| compound | space group | system | method | remark | ionisation energy [eV] |
|---|---|---|---|---|---|
| MgSn3O4 | I4mm | ultrathin sheet, N = 2 layers | r2SCAN | doubtful | 4.33 |